Compound, Case, Method, Remark, Result
gas-phase reaction IrH(PF3)4 → IrH(PF3)3 + PF3, -, a collision-limit estimate on CCSD(T)//PBE0-D3(BJ), not checked against measurements, log10 of an upper bound on the high-pressure rate constant in s⁻¹ at 200 °C 2.4
gas-phase reaction Rh(Me-amd)(C2H4)2 → Rh(Me-amd)(C2H4) + C2H4, "Me-amd: N,N'-dimethylacetamidinato", a collision-limit estimate on PBE0-D3(BJ), not checked against measurements, log10 of an upper bound on the high-pressure rate constant in s⁻¹ at 200 °C 1.1; log10 of an upper bound on the high-pressure rate constant in s⁻¹ at 300 °C 4.2
gas-phase reaction MoCl5(NH3) → MoCl5 + NH3, -, a collision-limit estimate on PBE0-D3(BJ), not checked against measurements, log10 of an upper bound on the high-pressure rate constant in s⁻¹ at 200 °C 6.1; log10 of an upper bound on the high-pressure rate constant in s⁻¹ at 300 °C 8.1; log10 of an upper bound on the high-pressure rate constant in s⁻¹ at 400 °C 9.5
gas-phase reaction In(OAc)3 → In(OAc)2 + OAc, -, a collision-limit estimate on r2SCAN-D4//PBE0-D3(BJ), not checked against measurements, log10 of an upper bound on the high-pressure rate constant in s⁻¹ at 200 °C -20.2; log10 of an upper bound on the high-pressure rate constant in s⁻¹ at 300 °C -13.1; log10 of an upper bound on the high-pressure rate constant in s⁻¹ at 400 °C -8.1
gas-phase reaction IrCp(CO)(SMe2) → IrCp(SMe2) + CO, -, a collision-limit estimate on PBE0-D3(BJ), not checked against measurements; a ground state's spin is unsure, log10 of an upper bound on the high-pressure rate constant in s⁻¹ at 300 °C -8.7
the gas-phase reaction Hf(OMe)3(OtBu) → Hf(OMe)3 + OtBu, -, a collision-limit estimate on PBE0-D3(BJ), not checked against measurements, log10 of an upper bound on the high-pressure rate constant in s⁻¹ at 200 °C -32.3; log10 of an upper bound on the high-pressure rate constant in s⁻¹ at 300 °C -23.0; log10 of an upper bound on the high-pressure rate constant in s⁻¹ at 400 °C -16.5
gas-phase reaction Hf(OMe)3(OEt) → Hf(OMe)3 + OEt, -, a collision-limit estimate on ωB97M-V//PBE0-D3(BJ), not checked against measurements, log10 of an upper bound on the high-pressure rate constant in s⁻¹ at 200 °C -33.4; log10 of an upper bound on the high-pressure rate constant in s⁻¹ at 300 °C -24.0; log10 of an upper bound on the high-pressure rate constant in s⁻¹ at 400 °C -17.4
gas-phase reaction HfH(OMe)3 → Hf(OMe)3 + H, -, a collision-limit estimate on r2SCAN-D4//PBE0-D3(BJ), not checked against measurements, log10 of an upper bound on the high-pressure rate constant in s⁻¹ at 200 °C -18.2; log10 of an upper bound on the high-pressure rate constant in s⁻¹ at 300 °C -12.0; log10 of an upper bound on the high-pressure rate constant in s⁻¹ at 400 °C -7.6
gas-phase reaction Cu(acac)(PF3) → Cu(acac) + PF3, acac: acetylacetonato, a collision-limit estimate on ωB97M(2)//PBE0-D3(BJ), not checked against measurements, log10 of an upper bound on the high-pressure rate constant in s⁻¹ at 200 °C 1.1; log10 of an upper bound on the high-pressure rate constant in s⁻¹ at 300 °C 4.1; log10 of an upper bound on the high-pressure rate constant in s⁻¹ at 400 °C 6.2
gas-phase reaction W(CO)5(PH3) → W(CO)5 + PH3, -, a collision-limit estimate on CCSD(T)//PBE0-D3(BJ), not checked against measurements, log10 of an upper bound on the high-pressure rate constant in s⁻¹ at 200 °C -0.4; log10 of an upper bound on the high-pressure rate constant in s⁻¹ at 300 °C 2.8; log10 of an upper bound on the high-pressure rate constant in s⁻¹ at 400 °C 5.0
gas-phase reaction SiMe3(OAc) → SiMe3 + OAc, -, a collision-limit estimate on CCSD(T)//PBE0-D3(BJ), not checked against measurements; the program warned about an electronic state, log10 of an upper bound on the high-pressure rate constant in s⁻¹ at 200 °C -37.7; log10 of an upper bound on the high-pressure rate constant in s⁻¹ at 300 °C -27.7; log10 of an upper bound on the high-pressure rate constant in s⁻¹ at 400 °C -20.7
gas-phase reaction Ti(C5Me5)(OMe)3 → Ti(OMe)3 + C5Me5, -, a collision-limit estimate on ωB97M-V//PBE0-D3(BJ), "not checked against measurements; unsure, as CCSD(T) disagrees", log10 of an upper bound on the high-pressure rate constant in s⁻¹ at 200 °C -9.2; log10 of an upper bound on the high-pressure rate constant in s⁻¹ at 300 °C -4.0; log10 of an upper bound on the high-pressure rate constant in s⁻¹ at 400 °C -0.3
gas-phase reaction Pd(Me-amd)2 → Pd(Me-amd) + Me-amd, "Me-amd: N,N'-dimethylacetamidinato", a collision-limit estimate on CCSD(T)//PBE0-D3(BJ), not checked against measurements; the program warned about an electronic state, log10 of an upper bound on the high-pressure rate constant in s⁻¹ at 200 °C -17.7; log10 of an upper bound on the high-pressure rate constant in s⁻¹ at 300 °C -10.8; log10 of an upper bound on the high-pressure rate constant in s⁻¹ at 400 °C -6.0
gas-phase reaction LaCp2(NCO) → LaCp2 + NCO, -, a collision-limit estimate on CCSD(T)//PBE0-D3(BJ), not checked against measurements; a large T1 diagnostic, log10 of an upper bound on the high-pressure rate constant in s⁻¹ at 200 °C -38.8; log10 of an upper bound on the high-pressure rate constant in s⁻¹ at 300 °C -28.7; log10 of an upper bound on the high-pressure rate constant in s⁻¹ at 400 °C -21.7
the gas-phase reaction NiCl2(NH3) → NiCl2 + NH3, -, a collision-limit estimate on r2SCAN-D4//PBE0-D3(BJ), not checked against measurements, log10 of an upper bound on the high-pressure rate constant in s⁻¹ at 200 °C 3.0; log10 of an upper bound on the high-pressure rate constant in s⁻¹ at 300 °C 5.3; log10 of an upper bound on the high-pressure rate constant in s⁻¹ at 400 °C 6.8
gas-phase reaction [IrCl(cod)]2 → 2 IrCl(cod), "cod: 1,5-cyclooctadiene", a collision-limit estimate on PBE0-D3(BJ), not checked against measurements, log10 of an upper bound on the high-pressure rate constant in s⁻¹ at 200 °C -7.3; log10 of an upper bound on the high-pressure rate constant in s⁻¹ at 300 °C -2.3; log10 of an upper bound on the high-pressure rate constant in s⁻¹ at 400 °C 1.1